DFT results

tetragonal ordered In0.8Al0.2P (space group I-4m2) was studied in DFT-PBEsol, where its reciprocal of the direction-averaged inverse hole effective mass equals 0.175 m₀, its shear modulus (VRH average) equals 34.64 GPa, its VRH-averaged elastic modulus E equals 89.30 GPa, its elastic modulus C11 equals 125.0 GPa and its elastic modulus C12 equals 32.37 GPa. rhombohedral As1 Cd1 Ga1 S1 (space group R3m) was studied in DFT-r2SCAN, where its reciprocal of the direction-averaged inverse hole effective mass equals 0.150 m₀.